First-principles data

Hf₂TiPt₉ (P4/mmm, #123), neutral platinum antisite on the hafnium site (Pt_{Hf}), 48-site supercell, all Δμ = 0 relative to the elemental phases
functional: r2SCAN+D3(BJ)-ATM+SOC
remark: doubtful: it includes the strain energy of another functional's geometry
formation energy: 4.26 eV

Ge2Si3 (Cm), neutral Ge vacancy (site 4 of 4), 30-atom cell, Ge-rich
functional: r²SCAN
formation energy: 3.29 eV

Cu₂TeCl₆ (R3̄, #148), free-standing 2D crystal, layer number N = 1
functional: HSE06+BSE
binding energy of the lowest direct exciton: 1.244 eV
energy of the lowest bright exciton: 1.665 eV

(010) Sn₂GeSi surface (Pm, #6), H-passivated thin film, t = 10.6 Å
functional: HSE06
calculated band gap: 1.50 eV